When a neutral Ca interstitial in Ca4Sn3GeN8 [R-3m] (32-atom cell, from the pure elements) is calculated with DFT (PBEsol), the formation energy is 5.30 eV. When neutral interstitial boron (B_i) in Al2BAs3 [#44] (30-atom supercell, elemental reference states) is calculated with HSE06 hybrid DFT (remark: doubtful: it includes the strain energy of another functional's geometry), the formation energy is 2.43 eV. We ran r2SCAN meta-GGA on a neutral copper-on-germanium antisite (CuGe) in Pt2Cu5Ge [#55] (32-atom supercell, elemental reference states) and found that its formation energy is -0.22 eV. We ran r2SCAN meta-GGA on a neutral C interstitial in Hf4TiCN4 [I4/m] (30-atom cell, from the pure elements) and found that its formation energy is 3.90 eV. We ran DFT (PBEsol) on a neutral Zr vacancy in ZrVO4 [C2/m] (36-atom cell, from the pure elements) (remark: doubtful: two programs disagree under PBEsol) and found that its formation energy is 6.77 eV. We ran DFT-LDA on a neutral Sb interstitial in half-Heusler NiMnSb [F-43m] (24-atom cell, from the pure elements) (remark: doubtful: it includes the strain energy of another functional's geometry) and found that its formation energy is 1.71 eV. We ran HSE06 hybrid DFT on the neutral fluorine interstitial (F_i) in TaW2SnS8 [#44] (24-atom supercell, elemental reference states) (remark: doubtful: it includes the strain energy of another functional's geometry) and found that its formation energy is -1.65 eV. When a neutral zinc-on-indium antisite (ZnIn) (site 2 of 2) in InZnBr3 [#1] (30-atom supercell, elemental reference states) is calculated with r2SCAN meta-GGA (remark: doubtful: it includes the strain energy of another functional's geometry), the formation energy is 1.45 eV. We ran r2SCAN meta-GGA on a neutral silicon-site vacancy (v_Si) (next to 4 Si, 2 Ti and 2 V) in ZrTi2VSi8 [#38] (36-atom supercell, elemental reference states) and found that its formation energy is 0.64 eV. We ran SevenNet-0 (machine-learned potential) on a neutral rhodium-site vacancy (VRh) (site 5 of 5) in CrFeRh14 [#123] (32-atom supercell, elemental reference states) and found that its formation energy is 1.38 eV. We ran DFT (PBEsol) on a neutral platinum-site vacancy (VPt) (site 2 of 7) in Co3Pt13 [#38] (cobalt-rich, 32 atoms/cell) and found that its formation energy is 1.11 eV. When a neutral Ti-on-Pd antisite in TiPdNi4 [F-43m] (24-atom cell, from the pure elements) is calculated with r²SCAN+rVV10, the formation energy is -0.91 eV. We ran optPBE-vdW on a neutral Au vacancy (site 4 of 5) in Au12Cu3Zn [P4/mmm] (32-atom cell, from the pure elements) (remark: doubtful: it includes the strain energy of another functional's geometry) and found that its formation energy is 0.32 eV. When neutral interstitial arsenic (As_i) in Ga4N2PAs [#8] (32-atom supercell, elemental reference states) is calculated with HSE06 hybrid DFT (remark: doubtful: it includes the strain energy of another functional's geometry), the formation energy is 2.92 eV. We ran DFT (PBEsol) on the neutral hydrogen interstitial (H_i) in SnSi6 [#12] (silicon-rich, 42 atoms/cell) and found that its formation energy is 1.20 eV. When a neutral rhodium-on-magnesium antisite (RhMg) (next to 1 Ir, 4 Mg, 3 Rh and 3 Sn) in Mg4IrRhSn2 [#187] (32-atom supercell, elemental reference states) is calculated with HSE06 hybrid DFT (remark: doubtful: it includes the strain energy of another functional's geometry), the formation energy is 0.18 eV. We ran r2SCAN meta-GGA on a neutral titanium-site vacancy (VTi) (site 3 of 5) in Ti5Pt4NiGe5 [#8] (45-atom supercell, elemental reference states) and found that its formation energy is 4.46 eV. We ran DFT (PBEsol) on the neutral argon interstitial (Ar_i) in La2PtPdP2 [#187] (24-atom supercell, elemental reference states) and found that its formation energy is 5.25 eV. When a neutral Al vacancy in GaAlNAs [P2221] (32-atom cell, from the pure elements) is calculated with HSE06 hybrid DFT (remark: doubtful: it includes the strain energy of another functional's geometry), the formation energy is 2.78 eV. We ran vdW-DF-C09 on a neutral phosphorus-on-aluminum antisite (PAl) in ordered In0.25Ga0.5Al0.25P [#156] (32-atom supercell, elemental reference states) (remark: doubtful: it includes the strain energy of another functional's geometry) and found that its formation energy is 2.70 eV. We ran r2SCAN meta-GGA on a neutral aluminum-on-arsenic antisite (AlAs) (next to 6 In) in ordered In0.75Al0.25As [#166] (32-atom supercell, elemental reference states) (remark: doubtful) and found that its formation energy is 0.97 eV. We ran DFT (PBEsol) on a neutral zinc-on-lanthanum antisite (ZnLa) in LaCu2Zn2 [#139] (25-atom supercell, elemental reference states) and found that its formation energy is 2.47 eV. When a neutral zinc-site vacancy (VZn) (site 3 of 3) in Mg2CdZn3O6 [#6] (24-atom supercell, elemental reference states) is calculated with r²SCAN+D3(BJ)-ATM, the formation energy is 6.47 eV. When a neutral yttrium-on-gallium antisite (YGa) in CaYPd4Ga2 [#187] (32-atom supercell, elemental reference states) is calculated with DFT (PBEsol), the formation energy is 0.70 eV. We ran DFT-LDA on a neutral lead-site vacancy (VPb) (site 2 of 2) in Pb3CdSeTe3 [#47] (32-atom supercell, elemental reference states) (remark: doubtful: it includes the strain energy of another functional's geometry) and found that its formation energy is 2.22 eV. When a neutral potassium-site vacancy (VK) in KCuH2 [#12] (32-atom supercell, elemental reference states) is calculated with rMS-RPBEl (remark: doubtful: it includes the strain energy of another functional's geometry), the formation energy is 1.42 eV. We ran r2SCAN meta-GGA on a neutral aluminum-on-antimony antisite (AlSb) (site 4 of 4) in In6AlSb7 [#44] (28-atom supercell, elemental reference states) (remark: doubtful) and found that its formation energy is 2.20 eV. We ran BEEF-vdW on a neutral manganese-on-copper antisite (MnCu) (site 1 of 2) in MnAuCu6 [#187] (24-atom supercell, elemental reference states) (remark: not the ground state; doubtful: it includes the strain energy of another functional's geometry) and found that its formation energy is 0.43 eV. We ran HSE06 hybrid DFT on a neutral V vacancy (next to 2 Pd and 12 V) in V7Pd [I4/mmm] (32-atom cell, V-rich) (remark: doubtful: it includes the strain energy of another functional's geometry) and found that its formation energy is 3.11 eV. We ran r²SCAN+rVV10 on a neutral tantalum-site vacancy (VTa) (next to 6 Se) in TaWSSe3 [#156] (36-atom supercell, elemental reference states) and found that its formation energy is 4.48 eV. When a neutral Zr-on-Hf antisite (site 3 of 3) in Hf6ZrN7 [C2/m] (42-atom cell, from the pure elements) is calculated with DFT (PBEsol) (remark: doubtful: it relaxed to a cell whose proportions differ from the given one's by over 8%), the formation energy is -0.16 eV. When a neutral arsenic-site vacancy (VAs) (site 3 of 4) in ordered AlP0.375As0.5Sb0.125 [#6] (64-atom supercell, elemental reference states) is calculated with MACE-MPA-0+D3(BJ) (machine-learned potential), the formation energy is 3.15 eV.